DFT results

1. BaLaBiI8 (C2): PBEsol0 computed minimum direct energy gap 2.659 eV
2. copper indium aluminum oxide (Cu4In3AlO8) (P2/m): LDA computed minimum direct energy gap 0.447 eV